When the reaction of HF with Si(GeH3)F2–GeH3 (model compound for SiGe) that cleaves the Si–Ge linkage in aqueous solution (3 further explicit waters, etchant at 1 mol/L, associative path) is calculated with LC-ωPBE-D3(BJ)/SMD//B3LYP-D4 (remark: this method missed its lab check), the ΔG of the reactant complex vs. separated reactants (25 °C) is 29.1 kJ/mol, the free energy of TS1 (Si–F formation with H transfer) relative to the isolated reactants at 25 °C is 31.3 kJ/mol, the ΔG for forming the first intermediate, an adduct, from the separate reactants at 25 °C is 20.2 kJ/mol, the ΔG of TS2 vs. separated reactants (Si–Ge cleavage, 25 °C) is 80.9 kJ/mol, the relative free energy of the bond-cleaved second intermediate bearing a new group on its center (25 °C, sum of isolated reactants set to zero) is 79.2 kJ/mol and the Gibbs free energy of the product complex relative to the separated reactants at 25 °C is -71.0 kJ/mol.